First-principles data

trigonal Ni2Ga2Si [P-3m1, trigonal], pair: Ga Si by PET-OMATPES scaled to r²SCAN, in a cluster expansion on structures that the potential relaxed and DFT didn't → order–disorder T_c (MLIP cluster expansion, rescaled to DFT) 280 K, complete disordering temperature (MLIP-based cluster expansion, scaled to DFT) 1270 K, fractional antisite occupancy at 1000 K from a cluster expansion fitted to a machine-learning interatomic potential and scaled to DFT 57.9 %, chemical ordering energy from a cluster expansion fitted to a machine-learning potential and rescaled to DFT 10 meV per atom